Computed values

Crystal & Symmetry & Case & Method & Remark & Hole effective mass (harmonic mean over directions) [m0] \\
\hline
NbRb$_{3}$O$_{4}$ & I-42m & +4.5% (100) biaxial strain & SCAN+rVV10 & doubtful & 4.343 \\
Cu$_{2}$TlRbH$_{4}$ & F-43m & - & HSE & doubtful & 0.605 \\
CuAg$_{2}$PO$_{4}$ & P1 & under uniaxial strain of +0.8% in the [001] direction & BEEF-vdW & - & 2.735 \\
Zn$_{3}$Pb$_{3}$Se$_{5}$Te & P3m1 & - & TASK & - & 0.397 \\
C$_{16}$H$_{4}$Cl$_{4}$N$_{4}$ & P-1 & ε$_{biax}$ = +1% in the (010) plane, all other strains zero & HSE06+D3(BJ) & doubtful & 1.326 \\
CaAg2SnSe4 & I-42m & - & GGA-PBEsol & doubtful & 0.283 \\
tetragonal hafnium(IV) oxide & - & - & HSE & doubtful & 1.191 \\
C$_{20}$H$_{20}$S$_{2}$ & P-1 & at a pressure of 0.5 GPa & LDA & doubtful & 3.330 \\